{"compound": "cubic ReO3", "space_group": "Pm-3m", "method": "PBEsol + Boltzmann transport with electron-phonon scattering", "remark": "the same calculation in r2SCAN missed its lab check on Hall coefficients for a constant mean free path", "ordinary Hall effect (OHE) coefficient at 295 K (weak field, negative for electrons) [×10⁻¹⁰ m³/C]": -2.75, "phonon-limited Hall mobility μ_H at 295 K [cm2/V·s]": 56}
{"compound": "reaction Mo((CH3)3CN)2Cl2* → Mo((CH3)3CN)2Cl* + Cl* on Mo(110)", "method": "rev-vdW-DF2", "remark": "this method missed its lab check; it probably has a faster way to split; an earlier saddle may be higher", "forward barrier E_a,fwd, referenced to the adsorbed reactant [eV]": 0.11, "transition-state energy relative to the gas-phase reactant [eV]": -5.42}
{"compound": "gas-phase ion-pair formation e⁻ + InEt2(hmds) → InEt2⁺ + hmds⁻ + e⁻", "system": "hmds: bis(trimethylsilyl)amido", "method": "ωB97M-V//ωB97X-D3(BJ)", "remark": "not checked against measurements", "thermochemical threshold at 0 K [eV]": 6.78}
{"compound": "Hf0.5Zr0.5O2 in the tetragonal P42/nmc phase with 6.25% germanium substitution on the cation sublattice", "system": "on a (001) polar-phase template at -2% epitaxial strain, in its own energetically favored orientation, one Hf15Zr15Ge2O64 quasirandom configuration", "method": "r2SCAN meta-GGA", "remark": "not checked against measurements", "ε_∞ (mean)": 4.86}
{"compound": "wurtzite CoO(0001) with 5.7 bridging OH per nm² (a model of cobalt's native oxide) versus methylated amorphous SiO2 (a model of SiOCH), with 2.8 Si-CH3 and 1.4 OH per nm²", "system": "initial uptake of bis(ethylcyclopentadienyl)ruthenium after the inhibitor acetylacetone (enol) (100 Pa; a full layer wherever it stays), precursor partial pressure 10 Pa", "method": "transition-state theory on r2SCAN+rVV10 (no better than guessing on published processes)", "remark": "this method missed its lab check on sticking probabilities; first steps on ideal surfaces, not a film's selectivity; one patch of a glass that a learned potential made; the limits are for a further step that takes 1 s or no time; the slab may have a lower form; this approach missed its lab check on selectivity; uptake on SiOCH may be too high; uptake on oxidised Co is rough", "lower bound on log₁₀(r_Co,ox/r_SiOCH) for oxidized Co at 150 °C": -16.6, "upper limit of log10 of the uptake rate on oxidised Co over that on SiOCH at 150 °C": -12.7}
{"compound": "Ru(0001) surface with a full monolayer of hydrogen adsorbed at fcc sites", "system": "reaction HfCp(NMe2)3 → Hf(C5H5)(NMe2)2* + NMe2* (HfCp(NMe2)3 = (cyclopentadienyl)tris(dimethylamido)hafnium), 1.01 nm² supercell", "method": "rev-vdW-DF2//r2SCAN+rVV10", "remark": "r2SCAN+rVV10 missed its lab check on barriers; a lower path may exist; crowded by its periodic images", "saddle-point energy relative to the isolated reactants [eV]": 1.21}
{"compound": "wurtzite GaN", "space_group": "P63mc", "system": "interstitial Fe, charge +1, spin 3/2, about C3v symmetry, nucleus: Ga with 4 N at 1.94 to 1.95 Å, 4.04 Å from the atom with the most spin, mean of 3 alike", "method": "DD-PBE0 on HSE06 geometries", "⁶⁹Ga quadrupole coupling constant [MHz]": 5.98, "net spin within the atom's Voronoi cell [electrons]": 0.010}
{"compound": "gas-phase dissociation CF3COMe → CF3CO + CH3", "system": "parent molecule: 1,1,1-trifluoroacetone", "method": "CCSD(T)//ωB97X-D3(BJ)", "remark": "not checked against measurements", "0 K bond dissociation energy [eV]": 3.79}